Calculations on a Ga atom (bonded to 4 O; 3.62 Å from the defect) at an O vacancy (charge +2; the missing O was bonded to 1 In and 2 Ga; nearest metals Ga at 1.6 Å, Ga at 2.1 Å, In at 2.3 Å, In at 3.3 Å and Zn at 3.6 Å) in amorphous InGaZnO$_4$ cooled from the melt at 270 K/ps with r²SCAN (remark: such values missed their lab check; a learned potential made the glass; includes a lasting rearrangement of the glass) yield a ⁷¹Ga QCC (C_Q) of 17.5 MHz and a quadrupole asymmetry parameter η of 0.75.
Calculations on tetragonal (P42/nmc) Hf0.5Zr0.5O2 with Ca on 3.12% of the cation sites and compensating vacancies on 1.56% of the O sites (stress-free, one quasi-random Zr16Hf15CaO63 cell) with r²SCAN+rVV10 (remark: not checked against measurements) yield a shortest cell edge in the pseudocubic setting of 5.075 Å, a b$_{pc}$ (a$_{pc}$ ≤ b$_{pc}$ ≤ c$_{pc}$) of 5.076 Å and a largest pseudocubic lattice parameter of 5.177 Å.
With DD-RSH-CAM, we obtain for fluorine substituting for tellurium in α-GeTe a distance between F and its nearest neighbor Ge in the +1 charge state of 1.81 Å, an off-center distance of the F dopant, charge state +1 of 0.86 Å, a distance between F and its nearest neighbor Ge in the -1 charge state of 1.80 Å and an off-center distance of the F dopant, charge state -1 of 1.07 Å.
Calculations on an O atom (bonded to 3 In and 1 Zn; 3.86 Å from the defect) at an O vacancy holding two H (charge 0; as two H on metals; the missing O was bonded to 3 In and 1 Zn; nearest metals In at 2.1 Å, Zn at 2.1 Å, In at 2.2 Å, In at 2.6 Å and Zn at 2.9 Å) in amorphous In-Zn-O with In:Zn = 1:3 with r²SCAN (remark: such values missed their lab check; a learned potential made the glass) yield a ¹⁷O quadrupolar coupling constant C_Q of -4.04 MHz and a quadrupole asymmetry parameter η of 0.75.